| formula | space group | theory | AFQMC equilibrium volume [Å³ per atom] | B$_{0}$ (AFQMC) [GPa] |
|---|---|---|---|---|
| SiTe$_{2}$ | I-42d | AFQMC on the volume (with the RPA's size correction and r²SCAN's curve) | 32.63 | 19 |